aqueous cleavage of the Ti-N bond of Ti(NH2)3-NHTi(NH2)3 (a cluster model of a nitrogen-rich nitride of Ti) by H3PO4, 3 further explicit waters, etchant at 1 mol/L, a path on which the metal first binds the new group by PBE0-D3(BJ)/SMD//B3LYP-D4 (remark: this method missed its lab check; no saddle was found, so a constrained structure stands in for it; includes the metal's uptake of water; the metal may hold too few waters; forms with a further bridge, which can be much lower, were left out) => ΔG‡(TS2) with respect to the separated reactants for Ti–N bond scission at 25 °C -388.7 kJ mol⁻¹
the aqueous cleavage of the Si-N bond of Si(OH)3-NHSi(OH)3 (a cluster model of silicon nitride) by water (helped by H3PO4), 3 further explicit waters, etchant at 1 mol/L, associative path by ωB97M-V/C-PCM//B3LYP-D4 (remark: this method missed its lab check; a structure keeps a stray imaginary mode) => ΔG‡ of the second TS (Si–N scission with H transfer, 25 °C) measured from the separated reactants 41.2 kJ mol⁻¹
H3O⁺-assisted hydrolysis of Si(OSiH3)(CH3)2–OSiH3 (a cluster mimicking low-k organosilica) at the Si–O bond in water, 3 further explicit waters, etchant at 1 mol/L, associative path by ωB97M-V/C-PCM//B3LYP-D4 (remark: this method missed its lab check; in ωB97M-V/SMD it lies below a neighboring minimum, so is no barrier from that side; probably too high, as the hydronium must stay beside the bond) => ΔG‡(TS2) with respect to the separated reactants for Si–O bond scission at 25 °C 81.7 kJ mol⁻¹
aqueous acid attack by H3O⁺ on cluster-modeled SiCN (Si(CH3)3-NHSiH3) with hydrolytic Si-N bond rupture, 3 further explicit waters, etchant at 1 mol/L, associative path by r2SCAN-D4/SMD//B3LYP-D4 (remark: this method missed its lab check; in ωB97M-V/SMD it lies below a neighboring minimum, so is no barrier from that side) => ΔG‡(TS2) with respect to the separated reactants for Si–N bond scission at 25 °C 31.1 kJ mol⁻¹
hydrolytic Ge–N bond cleavage with H3O⁺ in acidic aqueous solution (oxidised germanium nitride surface modelled as a Ge(OH)3-NH2 cluster), 3 further explicit waters, etchant at 1 mol/L, associative path by ωB97M-V/C-PCM//B3LYP-D4 (remark: this method missed its lab check; in ωB97M-V/SMD it lies below a neighboring minimum, so is no barrier from that side) => ΔG of TS2 vs. separated reactants (H transfer, 25 °C) -16.2 kJ mol⁻¹
Si-N bond breaking by H2O (aqueous, Si3N4 cluster model Si(OH)3-NH2), 6 further explicit waters, in pure water, associative path by LC-ωPBE-D3(BJ)/SMD//B3LYP-D4 (remark: this method missed its lab check; in ωB97M-V/SMD it lies below a neighboring minimum, so is no barrier from that side) => ΔG of TS2 vs. separated reactants (H transfer, 25 °C) 42.2 kJ mol⁻¹, ΔG(TS3, 2 H transfers) vs. separated reactants at 25 °C 37.6 kJ mol⁻¹
the aqueous cleavage of the Ge-Ge bond of Ge(GeH3)(OH)2-GeH3 (a cluster model of germanium) by HCl, 3 further explicit waters, etchant at 1 mol/L, its parts already together, direct path with no adduct by r2SCAN-D4/SMD//B3LYP-D4 (remark: this method missed its lab check; in ωB97M-V/SMD it lies below a neighboring minimum, so is no barrier from that side) => Gibbs free energy change from the isolated reactants to the second transition state (involving 2 H transfers) at 25 °C 109.0 kJ mol⁻¹
Si–N bond cleavage in Si(CH3)2(NH2)-NHSiH3 (a cluster model of SiCN) by HF2⁻ in aqueous solution, 3 further explicit waters, etchant at 1 mol/L, associative path by ωB97M-V/SMD//B3LYP-D4 (remark: this method missed its lab check; in ωB97M-V/SMD it lies below a neighboring minimum, so is no barrier from that side) => Gibbs free energy change from the isolated reactants to the second transition state (involving 2 H transfers) at 25 °C 61.8 kJ mol⁻¹, ΔG‡ for Si-N cleavage with H transfer via TS3 measured from the separated reactants at 25 °C 58.0 kJ mol⁻¹
aqueous-phase, H2PO4⁻-mediated Si–N hydrolysis of the SiN_x cluster model Si(OH)3-N(SiH3)2, 3 further explicit waters, etchant at 1 mol/L, associative path by LC-ωPBE-D3(BJ)/SMD//B3LYP-D4 (remark: this method missed its lab check; in ωB97M-V/SMD it lies below a neighboring minimum, so is no barrier from that side) => ΔG‡ of the second TS (Si–N scission with H transfer, 25 °C) measured from the separated reactants 59.3 kJ mol⁻¹
the aqueous cleavage of the Si-Si bond of SiH2(OH)-Si(SiH3)2GeH3 (a cluster model of SiGe) by F⁻, 3 further explicit waters, etchant at 1 mol/L, associative path by ωB97M-V/C-PCM//B3LYP-D4 (remark: this method missed its lab check; in ωB97M-V/SMD it lies below a neighboring minimum, so is no barrier from that side; the vibrations don't confirm a saddle) => ΔG‡ of TS2 (Si–Si scission, 25 °C) measured from the separated reactants 17.8 kJ mol⁻¹
solution-phase Si–Br scission by HF (halogen-etched silicon model cluster Si(SiH3)3–Br, water as solvent), 3 further explicit waters, etchant at 1 mol/L, associative path by DLPNO-CCSD(T)/CBS//B3LYP-D4 plus ωB97M-V/SMD solvation (remark: this method missed its lab check; no saddle was found, so a constrained structure stands in for it) => ΔG‡(TS2) with respect to the separated reactants for Si–Br bond scission at 25 °C 50.6 kJ mol⁻¹
aqueous-phase B–O bond scission by H2O, assisted by H3PO4, in the B(OH)F–OSi(OH)3 cluster model of borosilicate glass, 3 further explicit waters, etchant at 1 mol/L, associative path by ωB97M-V/C-PCM//B3LYP-D4 (remark: this method missed its lab check; in ωB97M-V/SMD it lies below a neighboring minimum, so is no barrier from that side) => ΔG of TS2 vs. separated reactants (H transfer, 25 °C) 11.1 kJ mol⁻¹
aqueous cleavage of the Ge-Ge bond of Ge(GeH3)(OH)2-GeH3 (a cluster model of germanium) by water (helped by F⁻), 3 further explicit waters, etchant at 1 mol/L, direct path with no adduct by r2SCAN-D4/SMD//B3LYP-D4 (remark: this method missed its lab check; in ωB97M-V/SMD it lies below a neighboring minimum, so is no barrier from that side) => ΔG of TS2 vs. separated reactants (H transfer, 25 °C) 100.3 kJ mol⁻¹
the aqueous cleavage of the Ge-Si bond of GeH(SiH3)F-SiH3 (a cluster model of SiGe) by OH⁻, 3 further explicit waters, etchant at 1 mol/L, associative path by ωB97M-V/C-PCM//B3LYP-D4 (remark: this method missed its lab check; no saddle was found, so a constrained structure stands in for it) => Gibbs energy of the second transition state relative to the separated reactants (Ge-O forms and Ge-Si breaks, 25 °C) 137.6 kJ/mol
F⁻-induced Si–Ge bond scission in the SiGe model cluster SiH(GeH3)(SiH3)-GeH3 in water, 3 further explicit waters, etchant at 1 mol/L, associative path by PBE0-D3(BJ)/SMD//B3LYP-D4 (remark: this method missed its lab check; no saddle was found, so a constrained structure stands in for it) => ΔG‡(TS2) with respect to the separated reactants for Si–Ge bond scission at 25 °C 90.8 kJ mol⁻¹
aqueous oxidation of the Si-H bond of Si(OSiH3)(SiH3)2-H (a cluster model of silicon's native oxide) by HO2⁻, 3 further explicit waters, etchant at 1 mol/L, multistep oxidation by ωB97M-V/SMD//B3LYP-D4 (remark: this method missed its lab check; probably too high, as this functional overestimates saddles with a long O-O bond) => relative free energy ΔG of transition state 2 (H–O formation with rupture of Si–H and O–O) at 25 °C with the separated reactants taken as zero 54.7 kJ mol⁻¹
aqueous cleavage of the Si-O bond of SiF3-OB(OH)3⁻ (a cluster model of borosilicate glass) by HF with H3O⁺, 3 further explicit waters, etchant at 1 mol/L, its parts already together, associative path by PBE0-D3(BJ)/SMD//B3LYP-D4 (remark: this method missed its lab check; in ωB97M-V/SMD it lies below a neighboring minimum, so is no barrier from that side) => ΔG of TS2 vs. separated reactants (H transfer, 25 °C) -26.8 kJ mol⁻¹
Hf–O scission reaction between H3PO4 and a water-solvated hafnium silicate cluster (HfF3-OSi(OH)3), 3 further explicit waters, etchant at 1 mol/L, a path on which the metal first binds the new group by LC-ωPBE-D3(BJ)/SMD//B3LYP-D4 (remark: this method missed its lab check; in ωB97M-V/SMD it lies below a neighboring minimum, so is no barrier from that side; includes the metal's uptake of water; the metal may hold too few waters; forms with a further bridge, which can be much lower, were left out) => ΔG of TS2 vs. separated reactants (H transfer, 25 °C) -52.0 kJ mol⁻¹
the aqueous cleavage of the Si-O bond of Si((CH2)3NH2)(OH)2-OSiH3 (a cluster model of a low-k film or a silane's monolayer) by water, 3 further explicit waters, in pure water, associative path by LC-ωPBE-D3(BJ)/SMD//B3LYP-D4 (remark: this method missed its lab check; in ωB97M-V/SMD it lies below a neighboring minimum, so is no barrier from that side) => ΔG of TS2 vs. separated reactants (H transfer, 25 °C) 61.6 kJ mol⁻¹
aqueous cleavage of the Si-O bond of Si-OH at a corner of the cube Si8O12, whose other corners bear H (a cluster model of SiO2) by HF with H3O⁺, 3 further explicit waters, etchant at 1 mol/L, its parts already together, associative path by LC-ωPBE-D3(BJ)/SMD//B3LYP-D4 (remark: this method missed its lab check; in ωB97M-V/SMD it lies below a neighboring minimum, so is no barrier from that side) => ΔG of TS2 vs. separated reactants (H transfer, 25 °C) 35.4 kJ mol⁻¹
aqueous-phase, H2PO4⁻-mediated Si–N hydrolysis of the SiN_x cluster model Si(OH)3-NHSiH3, 3 further explicit waters, etchant at 1 mol/L, associative path by ωB97M-V/C-PCM//B3LYP-D4 (remark: this method missed its lab check; in ωB97M-V/SMD it lies below a neighboring minimum, so is no barrier from that side) => ΔG of TS2 vs. separated reactants (H transfer, 25 °C) 33.8 kJ mol⁻¹
HF2⁻ attack in aqueous solution that breaks the Si–Si bond of SiF2-Si on a (100)-type edge of a ten-atom silicon cage passivated with hydrogen, 3 further explicit waters, etchant at 1 mol/L, associative path by ωB97M-V/SMD//B3LYP-D4 (remark: this method missed its lab check; no saddle was found, so a constrained structure stands in for it) => ΔG‡ of TS2 (Si–Si scission, 25 °C) measured from the separated reactants 35.8 kJ mol⁻¹
solution-phase Si–Br scission by HF (halogen-etched silicon model cluster SiH2(SiH3)–Br, water as solvent), 3 further explicit waters, etchant at 1 mol/L, associative path by DLPNO-CCSD(T)/CBS//B3LYP-D4 plus ωB97M-V/SMD solvation (remark: this method missed its lab check; no saddle was found, so a constrained structure stands in for it) => ΔG‡(TS2) with respect to the separated reactants for Si–Br bond scission at 25 °C 39.1 kJ mol⁻¹
splitting of the germanium–hydrogen bond of GeH(SiH3)F–H (a cluster mimicking SiGe) by the OH⁻ anion in water, 3 further explicit waters, etchant at 1 mol/L, associative path by ωB97M-V/C-PCM//B3LYP-D4 (remark: this method missed its lab check; no saddle was found, so a constrained structure stands in for it; in ωB97M-V/SMD it lies below a neighboring minimum, so is no barrier from that side) => ΔG‡(TS2) with respect to the separated reactants for Ge–H bond scission at 25 °C 86.4 kJ mol⁻¹
the aqueous cleavage of the In-O bond of In(OH)2(H2O)-OIn(OH)2(H2O) (a cluster model of In2O3) by HF2⁻ with NH4⁺, 3 further explicit waters, etchant at 1 mol/L, its parts already together, a path on which the metal first binds the new group by r2SCAN-D4/SMD//B3LYP-D4 (remark: this method missed its lab check; no saddle was found, so a constrained structure stands in for it; in ωB97M-V/SMD it lies below a neighboring minimum, so is no barrier from that side; includes the metal's uptake of water; the metal may hold too few waters; forms with a further bridge, which can be much lower, were left out) => ΔG‡(TS2) with respect to the separated reactants for In–O bond scission at 25 °C -48.3 kJ mol⁻¹
Si-N acid hydrolysis step in wet etching of H-rich nitride or polysilazane by aqueous H3O⁺ (cluster model SiH(NH2)2-NHSiH3), 3 further explicit waters, etchant at 1 mol/L, associative path by ωB97M-V/SMD//B3LYP-D4 (remark: this method missed its lab check; in ωB97M-V/SMD it lies below a neighboring minimum, so is no barrier from that side) => ΔG of TS2 vs. separated reactants (H transfer, 25 °C) -17.3 kJ mol⁻¹, ΔG(TS3, 2 H transfers) vs. separated reactants at 25 °C -7.8 kJ mol⁻¹
H3PO4-assisted SiF3-NH2 + H2O reaction (aqueous Si–N cleavage, silicon nitride cluster model), 3 further explicit waters, etchant at 1 mol/L, associative path by r2SCAN-D4/SMD//B3LYP-D4 (remark: this method missed its lab check; in ωB97M-V/SMD it lies below a neighboring minimum, so is no barrier from that side) => Gibbs free energy change from the isolated reactants to the second transition state (involving 2 H transfers) at 25 °C 5.5 kJ mol⁻¹
OH⁻ attack in aqueous solution that breaks the Si–Si bond of SiHF-Si on a (100)-type edge of a ten-atom silicon cage passivated with hydrogen, 3 further explicit waters, etchant at 1 mol/L, associative path by PBE0-D3(BJ)/SMD//B3LYP-D4 (remark: this method missed its lab check; no saddle was found, so a constrained structure stands in for it) => ΔG‡ of TS2 (Si–Si scission, 25 °C) measured from the separated reactants -5.7 kJ mol⁻¹
the aqueous cleavage of the Si-O bond of SiH(OH)2-OSiH3 (a cluster model of hydrogen silsesquioxane) by HF, 3 further explicit waters, etchant at 1 mol/L, associative path by ωB97M-V/C-PCM//B3LYP-D4 (remark: this method missed its lab check; in ωB97M-V/SMD it lies below a neighboring minimum, so is no barrier from that side) => ΔG of TS2 vs. separated reactants (H transfer, 25 °C) 42.6 kJ mol⁻¹, Gibbs free energy change from the isolated reactants to transition state 3 (silicon–oxygen bond scission) at 25 °C 32.8 kJ mol⁻¹
H3PO4-assisted SiF3-N(SiH3)2 + H2O reaction (aqueous Si–N cleavage, silicon nitride cluster model), 3 further explicit waters, etchant at 1 mol/L, associative path by PBE0-D3(BJ)/SMD//B3LYP-D4 (remark: this method missed its lab check; in ωB97M-V/SMD it lies below a neighboring minimum, so is no barrier from that side) => Gibbs free energy change from the isolated reactants to the second transition state (involving 2 H transfers) at 25 °C 20.8 kJ mol⁻¹
Si–N bond scission by water in the aqueous phase for silicon oxynitride modeled as the Si(OSiH3)(NH2)2-NHSiH3 cluster, 3 further explicit waters, in pure water, associative path by ωB97M-V/C-PCM//B3LYP-D4 (remark: this method missed its lab check; in ωB97M-V/SMD it lies below a neighboring minimum, so is no barrier from that side) => ΔG of TS2 vs. separated reactants (H transfer, 25 °C) 46.2 kJ mol⁻¹, Gibbs energy ΔG of transition state 3 (hydrogen transfer step) with respect to infinitely separated reactants at 25 °C 44.2 kJ mol⁻¹
aqueous Si-O scission with HF as the etching species (Si(OH)2F-OSiH3 cluster for SiO2), 3 further explicit waters, etchant at 1 mol/L, associative path by PBE0-D3(BJ)/SMD//B3LYP-D4 (remark: this method missed its lab check; in ωB97M-V/SMD it lies below a neighboring minimum, so is no barrier from that side) => ΔG of TS2 vs. separated reactants (H transfer, 25 °C) 32.6 kJ mol⁻¹